Computed values

orthorhombic Na<sub>3</sub>AgO<sub>2</sub> (sodium silver oxide) (Ibam) by BSE on r2SCAN => linear dichroism of the O K edge 1.248 Mb, depth of the O K edge's first peak under the conduction band by the Bethe-Salpeter equation -0.2 eV
wolframite-type ZnMoO<sub>4</sub> by r2SCAN, of the electrons alone, at long wavelengths => birefringence 0.237, refractive index 2.337
SnGe7Te8 (R3m) by r2SCAN+rVV10 => shear modulus 27 GPa, Young's modulus 64 GPa
tetragonal Y-Co-Al compound Y<sub>2</sub>CoAl<sub>8</sub> (P4/mmm) by r²SCAN => root-mean-square Fermi velocity 6.95 10⁵ m/s, plasma frequency along a 5.16 eV, plasma frequency along b 5.16 eV, plasma frequency along c 2.74 eV